According to SevenNet-0 (machine-learned potential), CaLa3In4 (space group I4mm) (remark: doubtful: it relaxed to a cell whose proportions differ from the given one's by over 8%) has a volume of 30 Å³ per atom.